First-principles data

Hf₃As₂S₃ [P-62m] | r²SCAN | near-Fermi-level density of states (DOS, window half-width ≈ 0.4 eV) 0.135 states/eV per atom